Calculated properties

TiS (P-6m2), r2SCAN structure / HSE06 + Boltzmann transport with a constant mean free path (remark: the same calculation in r2SCAN missed its lab check; a component's sign depends on the scattering that is assumed) / ordinary weak-field Hall coefficient at 295 K (negative if electron-like) (field along a) 53.8 ×10⁻¹⁰ m³/C / ordinary weak-field Hall coefficient at 295 K (negative if electron-like) (field along c) 12.2 ×10⁻¹⁰ m³/C / ordinary weak-field Hall coefficient at 295 K (negative if electron-like) (averaged over directions) 40.0 ×10⁻¹⁰ m³/C
Zr2InN (P6_3/mmc, no. 194), r2SCAN-relaxed structure / r2SCAN + Boltzmann transport with a constant mean free path (remark: this method missed its lab check) / ordinary weak-field Hall coefficient at 295 K (negative if electron-like) (field along a) -2.55 ×10⁻¹⁰ m³/C / ordinary weak-field Hall coefficient at 295 K (negative if electron-like) (field along c) -4.98 ×10⁻¹⁰ m³/C / ordinary weak-field Hall coefficient at 295 K (negative if electron-like) (averaged over directions) -3.36 ×10⁻¹⁰ m³/C
C49 HfGe2, r²SCAN meta-GGA geometry, axes labelled b, a, c from longest to shortest / PBEsol + Boltzmann transport with a constant mean free path (remark: the same calculation in r2SCAN missed its lab check; so anisotropic that a polycrystal's value can lie far from the mean) / ordinary weak-field Hall coefficient at 295 K (negative if electron-like) (field along a) -23.7 ×10⁻¹⁰ m³/C / ordinary weak-field Hall coefficient at 295 K (negative if electron-like) (field along b) -5.73 ×10⁻¹⁰ m³/C / ordinary weak-field Hall coefficient at 295 K (negative if electron-like) (field along c) -23.5 ×10⁻¹⁰ m³/C / ordinary weak-field Hall coefficient at 295 K (negative if electron-like) (averaged over directions) -17.7 ×10⁻¹⁰ m³/C
La2RhSi3 (P6/mmm, no. 191), r2SCAN-relaxed structure / PBEsol + Boltzmann transport with a constant relaxation time (remark: the same calculation in r2SCAN missed its lab check on Hall coefficients for a constant mean free path) / ordinary weak-field Hall coefficient at 295 K (negative if electron-like) (field along a) -0.762 ×10⁻¹⁰ m³/C / ordinary weak-field Hall coefficient at 295 K (negative if electron-like) (field along c) 32.2 ×10⁻¹⁰ m³/C / ordinary weak-field Hall coefficient at 295 K (negative if electron-like) (averaged over directions) 10.2 ×10⁻¹⁰ m³/C
LaIr2As2 (P4/nmm, no. 129), r2SCAN-relaxed structure / r2SCAN + Boltzmann transport with a constant mean free path (remark: this method missed its lab check) / ordinary weak-field Hall coefficient at 295 K (negative if electron-like) (field along a) 1.26 ×10⁻¹⁰ m³/C / ordinary weak-field Hall coefficient at 295 K (negative if electron-like) (field along c) 5.19 ×10⁻¹⁰ m³/C / ordinary weak-field Hall coefficient at 295 K (negative if electron-like) (averaged over directions) 2.57 ×10⁻¹⁰ m³/C
Ni2Ga (P6_3/mmc, no. 194), r2SCAN-relaxed structure / PBEsol + Boltzmann transport with a constant mean free path (remark: the same calculation in r2SCAN missed its lab check; the lattice has imaginary phonons at 295 K in one or more functionals; a component's sign depends on the scattering that is assumed; so anisotropic that a polycrystal's value can lie far from the mean) / ordinary weak-field Hall coefficient at 295 K (negative if electron-like) (field along a) 0.067 ×10⁻¹⁰ m³/C / ordinary weak-field Hall coefficient at 295 K (negative if electron-like) (field along c) 0.841 ×10⁻¹⁰ m³/C / ordinary weak-field Hall coefficient at 295 K (negative if electron-like) (averaged over directions) 0.325 ×10⁻¹⁰ m³/C
NiAs-type CuSn, r2SCAN-relaxed structure / HSE06 + Boltzmann transport with a constant relaxation time (remark: the same calculation in r2SCAN missed its lab check on Hall coefficients for a constant mean free path) / ordinary weak-field Hall coefficient at 295 K (negative if electron-like) (field along a) -0.331 ×10⁻¹⁰ m³/C / ordinary weak-field Hall coefficient at 295 K (negative if electron-like) (field along c) -0.667 ×10⁻¹⁰ m³/C / ordinary weak-field Hall coefficient at 295 K (negative if electron-like) (averaged over directions) -0.443 ×10⁻¹⁰ m³/C
Y2MgCu2 (P4/mbm), r2SCAN structure / PBEsol + Boltzmann transport with a constant relaxation time (remark: the same calculation in r2SCAN missed its lab check on Hall coefficients for a constant mean free path; the mean Hall coefficient's sign depends on the scattering that is assumed) / ordinary weak-field Hall coefficient at 295 K (negative if electron-like) (field along a) 0.684 ×10⁻¹⁰ m³/C / ordinary weak-field Hall coefficient at 295 K (negative if electron-like) (field along c) 0.808 ×10⁻¹⁰ m³/C / ordinary weak-field Hall coefficient at 295 K (negative if electron-like) (averaged over directions) 0.725 ×10⁻¹⁰ m³/C
filled beta-Mn-type Mo3Pd2N, r2SCAN-relaxed structure / LAK + Boltzmann transport with a constant relaxation time (remark: the same calculation in r2SCAN missed its lab check on Hall coefficients for a constant mean free path; the mean Hall coefficient's sign depends on the scattering that is assumed) / ordinary weak-field Hall coefficient at 295 K (negative if electron-like) -1.86 ×10⁻¹⁰ m³/C
rock-salt HfC, r2SCAN-relaxed structure / r2SCAN + spin-orbit coupling + Boltzmann transport with a constant mean free path (remark: the same calculation in r2SCAN missed its lab check; the mean Hall coefficient's sign depends on the scattering that is assumed) / ordinary weak-field Hall coefficient at 295 K (negative if electron-like) -6.37 ×10⁻¹⁰ m³/C
LaNiP (P63/mmc), r2SCAN structure / PBEsol + Boltzmann transport with a constant mean free path (remark: the same calculation in r2SCAN missed its lab check; so anisotropic that a polycrystal's value can lie far from the mean) / ordinary weak-field Hall coefficient at 295 K (negative if electron-like) (field along a) 1.47 ×10⁻¹⁰ m³/C / ordinary weak-field Hall coefficient at 295 K (negative if electron-like) (field along c) 0.011 ×10⁻¹⁰ m³/C / ordinary weak-field Hall coefficient at 295 K (negative if electron-like) (averaged over directions) 0.983 ×10⁻¹⁰ m³/C
Hf2InC MAX phase, r2SCAN-relaxed structure / r2SCAN + spin-orbit coupling + Boltzmann transport with a constant mean free path (remark: the same calculation in r2SCAN missed its lab check; the mean Hall coefficient's sign depends on the scattering that is assumed; so anisotropic that a polycrystal's value can lie far from the mean) / ordinary weak-field Hall coefficient at 295 K (negative if electron-like) (field along a) -1.08 ×10⁻¹⁰ m³/C / ordinary weak-field Hall coefficient at 295 K (negative if electron-like) (field along c) 3.43 ×10⁻¹⁰ m³/C / ordinary weak-field Hall coefficient at 295 K (negative if electron-like) (averaged over directions) 0.426 ×10⁻¹⁰ m³/C
Y3Pd2Si3 (Cmcm, no. 63), r²SCAN geometry, a < b < c setting / PBEsol + Boltzmann transport with a constant relaxation time (remark: the same calculation in r2SCAN missed its lab check on Hall coefficients for a constant mean free path; so anisotropic that a polycrystal's value can lie far from the mean) / ordinary weak-field Hall coefficient at 295 K (negative if electron-like) (field along a) -5.87 ×10⁻¹⁰ m³/C / ordinary weak-field Hall coefficient at 295 K (negative if electron-like) (field along b) 6.25 ×10⁻¹⁰ m³/C / ordinary weak-field Hall coefficient at 295 K (negative if electron-like) (field along c) 10.5 ×10⁻¹⁰ m³/C / ordinary weak-field Hall coefficient at 295 K (negative if electron-like) (averaged over directions) 3.64 ×10⁻¹⁰ m³/C
SrAu3Ge (P4/nmm), r2SCAN structure / LAK + Boltzmann transport with a constant relaxation time (remark: the same calculation in r2SCAN missed its lab check on Hall coefficients for a constant mean free path) / ordinary weak-field Hall coefficient at 295 K (negative if electron-like) (field along a) -1.93 ×10⁻¹⁰ m³/C / ordinary weak-field Hall coefficient at 295 K (negative if electron-like) (field along c) -1.72 ×10⁻¹⁰ m³/C / ordinary weak-field Hall coefficient at 295 K (negative if electron-like) (averaged over directions) -1.86 ×10⁻¹⁰ m³/C
Zr5Sn3B (P6_3/mcm, no. 193), r2SCAN-relaxed structure / HSE06 + Boltzmann transport with a constant relaxation time (remark: the same calculation in r2SCAN missed its lab check on Hall coefficients for a constant mean free path; the mean Hall coefficient's sign depends on the scattering that is assumed; so anisotropic that a polycrystal's value can lie far from the mean) / ordinary weak-field Hall coefficient at 295 K (negative if electron-like) (field along a) 0.562 ×10⁻¹⁰ m³/C / ordinary weak-field Hall coefficient at 295 K (negative if electron-like) (field along c) 0.061 ×10⁻¹⁰ m³/C / ordinary weak-field Hall coefficient at 295 K (negative if electron-like) (averaged over directions) 0.395 ×10⁻¹⁰ m³/C
WAl4 (Cm, no. 8), r²SCAN meta-GGA geometry, axes labelled b, a, c from longest to shortest / r2SCAN + Boltzmann transport with a constant relaxation time (remark: this method missed its lab check on Hall coefficients for a constant mean free path; the mean Hall coefficient's sign depends on the scattering that is assumed; so anisotropic that a polycrystal's value can lie far from the mean) / ordinary weak-field Hall coefficient at 295 K (negative if electron-like) (averaged over directions) -4.63 ×10⁻¹⁰ m³/C